First-principles data

formula & symmetry & case & functional & remark & result \\
\hline
monoclinic K$_{2}$MnV$_{2}$O$_{7}$ & C2/c & - & r²SCAN+rVV10 & without scattering by spins & κ$_{ph}$,a (300 K, r2SCAN BTE) 1.37 W/m·K; κ$_{L}$ along b at 300 K (r2SCAN, phonon BTE) 1.16 W/m·K; c-axis κ$_{lat}$ at 300 K from first-principles Boltzmann transport (r²SCAN) 1.39 W/m·K; lattice contribution to the thermal conductivity at 300 K (directional average, single isotope per element, r2SCAN + BTE) 1.28 W/m·K; highest principal lattice thermal conductivity (LTC) at 300 K from an r2SCAN phonon BTE calculation 1.49 W/m·K \\
tetragonal Au$_{2}$HgZn$_{2}$ & I4/mmm & - & r²SCAN+rVV10 & - & E$_{form}$ -0.10 eV/atom \\
monoclinic Cu$_{2}$CdGeTe$_{2}$S$_{2}$ & C2 & - & HSE06 & - & theoretical smallest direct gap 1.04 eV \\
W2OsN & P4/nmm & - & r²SCAN & - & theoretical E$_{g}$ 0.00 eV \\
trigonal Mg$_{3}$SbAs & P3m1 & temperature: 600, bands: hse06, carriers: electrons, doping: 19 & r²SCAN's bands fitted to HSE06's (with spin-orbit coupling) & - & E$_{g}$ used (HSE06+SOC) 0.93 eV \\
cubic Mg$_{7}$AlTi$_{16}$O$_{32}$ & P$\bar{4}$3m & - & r²SCAN & - & maximum magnetic moment on an individual atom 0.63 μ_B; J$_{s}$ 0.02 T \\
rhombohedral silver bismuth telluride & R3m & - & r²SCAN & - & E$_{form}$ -0.17 eV/atom \\
NdBN2 & P21 & (110) surface & r²SCAN+rVV10 & - & surface formation energy 1.53 J m⁻² \\
trigonal Ti$_{6}$Ge$_{2}$N$_{9}$ & P$\bar{3}$m1 & - & r²SCAN & - & transparency bandwidth above the lowest plasmon energy 0.00 eV; hyperbolic bandwidth 0.19 eV; CIELAB chroma 32; L* 48; a* (CIE 1976 L*a*b*) 32; b* (yellowness/blueness) -2 \\
rhombohedral NaCa$_{3}$Zr$_{4}$N$_{8}$ & R$\bar{3}$m & - & PBEsol & - & K$_{0}$ 162 GPa \\
Dy3NiAl3Ge2 & P-62m & - & r²SCAN & - & electrical resistivity at 300 K 44.0 micro-ohm cm \\
orthorhombic La$_{3}$PS$_{2}$ & Immm & - & r²SCAN & - & transparency bandwidth above the lowest plasmon energy 0.15 eV; hyperbolic bandwidth 0.00 eV; CIELAB chroma 21; L* 43; a* (CIE 1976 L*a*b*) -9; b* (yellowness/blueness) -19 \\